DFT results

rev-vdW-DF2 gives the Ir(CH2CHCH2)2* + H* → Ir(CH2CHCH2)* + CH3CHCH2* step on the (211) surface of Ir (remark: this method puts whole depositions too far uphill) an energy change of the surface reaction, each species adsorbed on its own of 0.11 eV.
rev-vdW-DF2 predicts that the reaction NH3* → NH2* + H* on Mo(110) precovered with 2.9 (CH3)3CN per nm² (1.75 nm² cell) (remark: not checked against measurements) has an energy change of the surface reaction, each species adsorbed on its own of -1.01 eV.
RPBE//rev-vdW-DF2 gives the reaction PH* → H* + P* on Al-terminated RuAl(100) (remark: not checked against measurements) an energy change of the surface reaction, each species adsorbed on its own of -0.81 eV.
optB88-vdW//rev-vdW-DF2 predicts that scission of SiCl2N(CH3)2* into SiClN(CH3)2* and Cl* on the (100) face of the δ phase of Ni2Si terminated by Ni (axes b < a < c) (remark: not checked against measurements) has an energy change of the surface reaction, each species adsorbed on its own of -0.09 eV.
r2SCAN+rVV10//rev-vdW-DF2 predicts that amidinate ligand loss from Al(N(CH3)2)(Me-amd)* to give Al(N(CH3)2)* and Me-amd* on Al/Co-terminated CoAl(110) (Me-amd: N,N'-dimethylacetamidinate) (remark: this method puts whole depositions too far uphill; the slab's lower magnetic state isn't used) has an energy change of the surface reaction, each species adsorbed on its own of 0.00 eV.
RPBE//rev-vdW-DF2 gives SiCl2CH3* → CH3* + SiCl2* on Si-terminated Mo3Si(110) (remark: not checked against measurements) an energy change of the surface reaction, each species adsorbed on its own of 0.22 eV.
rev-vdW-DF2 predicts that the surface reaction Al(acac)Cl(ads) → Al(acac)(ads) + Cl(ads) on Al3Sc(111) (Al/Sc-terminated) (acac: acetylacetonate) (remark: this method puts whole depositions too far uphill) has an energy change of the surface reaction, each species adsorbed on its own of 0.15 eV.
ωB97M-V//r2SCAN+rVV10 gives the reaction SiH3Cl → SiH3* + Cl* on dehydrated a-SiO2 (1.4 free OH nm⁻², strained and exposed Si) (supercell area of 1.45 nm²) (remark: not checked against measurements; one patch of a glass that a learned potential made; the slab has a lower form) a reaction energy from the separated reactants to the adsorbed products of -2.99 eV.
RPBE//rev-vdW-DF2 predicts that F transfer from adsorbed SiH3F to the Mo/Si-terminated tetragonal MoSi2(110) surface to give SiH3* and F* (remark: not checked against measurements) has an energy change of the surface reaction, each species adsorbed on its own of 0.34 eV.
r2SCAN+rVV10//rev-vdW-DF2 gives SiHN(CH3)2* → N(CH3)2* + SiH* on Si-terminated Mo5Si3(110) (remark: not checked against measurements) an energy change of the surface reaction, each species adsorbed on its own of -0.28 eV.
rev-vdW-DF2 gives CHCHCHCHC(a) → CCHCHCHC(a) + H(a) on the Ru(10-15) facet (remark: not checked against measurements) an energy change of the surface reaction, each species adsorbed on its own of -0.72 eV.
r2SCAN+rVV10 predicts that the reaction MoO2Cl2 → MoO2Cl* + Cl* at a full inhibitor layer of pyridine (bound by pyridine → C5H4N* + ½ H2; 4.5 per nm²), less one molecule per cell, on clean (100) surface of TiN (supercell area of 1.78 nm²) (remark: not checked against measurements) has a reaction energy from the separated reactants to the adsorbed products of -2.12 eV.
HSE06-D3(BJ)//r2SCAN+rVV10 predicts that the reaction O-H* + Hf(NMe2)4 → O-Hf(NMe2)3* + HNMe2 (first ligand exchange) on Si0.5Ge0.5(100), with OH on each dimer's Si and H on its Ge, on alternate sides of the row (surface supercell of 1.22 nm²) (remark: not checked against measurements; one random arrangement of the alloy) has a net reaction energy including product desorption, from separated reactants to separated products of -1.65 eV, a reaction energy excluding product desorption (separated reactants to adsorbed products) of -2.51 eV and a desorption energy of the gaseous product of 0.86 eV.
HSE06-D3(BJ)//r2SCAN+rVV10 predicts that the reaction [C7H5O2]* + MoO2Cl2 → Cl* + [C7H5O2]MoO2Cl at a full inhibitor layer of benzoic acid (bound by PhCOOH + NH2* → C7H5O2* + NH3; 4.3 per nm²), less one molecule per cell, on a-Si3N4 with 4.3 NH2/nm² and 4.3 NH/nm² (supercell area of 1.16 nm²) (remark: not checked against measurements; its edge-sharing tetrahedra may be unusually reactive; one patch of a glass that a learned potential made; the slab has a lower form) has a net reaction energy with reactants and products at infinite separation of 0.56 eV.
optB88-vdW//r2SCAN+rVV10 gives the reaction GeH4 → GeH3* + H* (opening one of the surface's Si-Si bonds) on silicon (100) surface, 2×1 dimer reconstruction, with one chlorine atom on each dimer atom (supercell area of 1.18 nm²) (remark: not checked against measurements) a reaction energy from the separated reactants to the adsorbed products of 0.34 eV.
RPBE//rev-vdW-DF2 predicts that the *N2H4 + *Br → *NH2NH + *HBr step over N-terminated ε-phase TaN(10-11) (remark: not checked against measurements) has an energy change of the surface reaction, each species adsorbed on its own of 1.36 eV.
optB88-vdW//rev-vdW-DF2 predicts that the elementary step AlFI3* → AlFI2* + I* on the Al-terminated (110) surface of γ-TiAl (remark: this method puts whole depositions too far uphill) has an energy change of the surface reaction, each species adsorbed on its own of -0.55 eV.
optB88-vdW//rev-vdW-DF2 predicts that the reaction Ti(N(CH3)2)2(C2H5)Cl* + H* → Ti(N(CH3)2)2Cl* + C2H6* on Al-terminated Al3Ti(110) (remark: this method puts whole depositions too far uphill) has an energy change of the surface reaction, each species adsorbed on its own of -0.77 eV.
r2SCAN+rVV10//rev-vdW-DF2 predicts that the dissociation of Al(CH3CH(CH2)CH3)F2* into AlF2* and CH3CH(CH2)CH3* on Al-terminated Al3Ta(110) (remark: this method puts whole depositions too far uphill) has an energy change of the surface reaction, each species adsorbed on its own of 1.00 eV.
optB88-vdW//r2SCAN+rVV10 gives the reaction [C5HF6O2]* + Mo(CO)6 → [C5HF6O2]Mo(CO)5* + CO at a full inhibitor layer of hexafluoroacetylacetone (enol) (bound by Hhfac → C5HO2F6* + ½ H2; 2.0 per nm²) on bare W(110) (1.48 nm² cell) (remark: not checked against measurements; other bonds change too) a net reaction energy with reactants and products at infinite separation of -0.23 eV.
RPBE//rev-vdW-DF2 predicts that Ir(CO)3* → Ir(CO)2* + CO* on Si-terminated IrSi(011) (lattice parameters b < a < c) (remark: this method puts whole depositions too far uphill) has an energy change of the surface reaction, each species adsorbed on its own of -0.53 eV.
rev-vdW-DF2//r2SCAN+rVV10 predicts that the reaction Si (adatom) + Ga (top layer) → Si (top layer) + Ga (adatom) (an adatom's exchange into the top layer) on clean GaAs (110) (surface supercell of 1.35 nm²) (remark: not checked against measurements) has a reaction energy ΔE of -0.92 eV and an E_rxn to the product, at the best site located of -0.93 eV.
HSE06-D3(BJ)//r2SCAN+rVV10 predicts that the reaction OH* + MeSH → SMe* + H2O (MeSH = methanethiol) on amorphous Al2O3 surface bearing 7.2 OH groups per nm² (supercell area of 1.11 nm²) (remark: not checked against measurements; one patch of a glass that a learned potential made; the gaseous product is hardly bound there; the product isn't quite the equation's; the slab has a lower form) has a reaction energy from the separated reactants to the adsorbed products of 0.07 eV.
rev-vdW-DF2//r2SCAN+rVV10 gives the reaction BuSH → SBu* + H* (by S-H scission; BuSH = butanethiol) on Ge(100)-(2×1), with one H on each dimer atom (1.28 nm² cell) (remark: not checked against measurements) a reaction energy from the separated reactants to the adsorbed products of -0.39 eV.
rev-vdW-DF2 predicts that the reaction MoCp(NH)* + H* → Mo(NH)* + CpH* on Mo/N-terminated β-Mo2N(001) (remark: this method puts whole depositions too far uphill; the program warned about an electronic state) has an energy change of the surface reaction, each species adsorbed on its own of 1.12 eV.
optB88-vdW//rev-vdW-DF2 predicts that the reaction CH3OH* → CH3O* + H* on Al/Rh-terminated RhAl(110) (remark: not checked against measurements) has an energy change of the surface reaction, each species adsorbed on its own of -0.70 eV.
RPBE//r2SCAN+rVV10 predicts that the etch step *Ga + *OH + HF(g) + HF(g) → *Ga-F + HF(g) + H2O(g) (HF turning OH into H2O, with a second HF as the proton's relay, with its F going to Ga) on amorphous InGaZnO4 with 6.9 OH per nm² (1.16 nm² cell) (remark: not checked against measurements; one patch of a glass that a learned potential made; the surface is metastable, as it has a lower form) has a reaction energy ΔE = E(separated products) − E(separated reactants) of -0.53 eV and a ΔE (separated reactants → separated products, best site) of -0.43 eV.
r2SCAN+rVV10//rev-vdW-DF2 predicts that HCl* dissociation into Cl* and H* on CO-covered Rh(111) (CO coverage 7.9 nm⁻²) (A = 1.01 nm²) (remark: not checked against measurements; the slab's lower magnetic state isn't used) has an energy change of the surface reaction, each species adsorbed on its own of -0.97 eV.
ωB97M-V//r2SCAN+rVV10 gives the ligand transfer F* + Sn(acac)2 → acac* + SnF(acac), which hands acac to a top Al atom (originally bonded to 5 F) on 5-coordinate surface site on α-AlF3(01-12) (cell area 1.92 nm²) (remark: not checked against measurements) a reaction energy ΔE = E(separated products) − E(separated reactants) of -1.50 eV, an E(adsorbed products) − E(separated reactants) of -2.60 eV and a product desorption energy of 1.10 eV.
optB88-vdW//rev-vdW-DF2 gives CH3CH2CH2_ads → CH3CH2CH_ads + H_ads on silicon-terminated TiSi2(111) with the C54 structure (remark: not checked against measurements) an energy change of the surface reaction, each species adsorbed on its own of 0.36 eV.
r2SCAN+rVV10//rev-vdW-DF2 predicts that the reaction CH2CHCH2O* → CH2CHCH2* + O* on Cu(111) (remark: not checked against measurements) has an energy change of the surface reaction, each species adsorbed on its own of 0.09 eV.
optB88-vdW//rev-vdW-DF2 predicts that surface decomposition of CH3C(CH2)NCCH3* to CH3C(CH)NCCH3* + H* on the Si termination of CoSi2(111) (remark: not checked against measurements) has an energy change of the surface reaction, each species adsorbed on its own of -0.10 eV.